Computed values

compound & space group & theory & density of states within about 0.4 eV of the Fermi level [states/eV per atom] & largest spin moment on one atom [μB] \\
\hline
ZnRu$_{2}$Mn & R-3m & r2SCAN & 0.864 & 3.076 \\